Calculated properties

According to GGA-PBE, GaAl2SbAs2 (I-4m2) (at 2 GPa) has a lowest optical phonon at the zone centre (negative if imaginary) of 64.29 cm⁻¹. In the lab, AlN (P63mc) shows an electronic permittivity of 4.6. According to PBE+D4, wurtzite AlN has a lowest optical phonon at the zone centre (negative if imaginary) of 237.9 cm⁻¹ and a mean electronic relative permittivity of 4.496.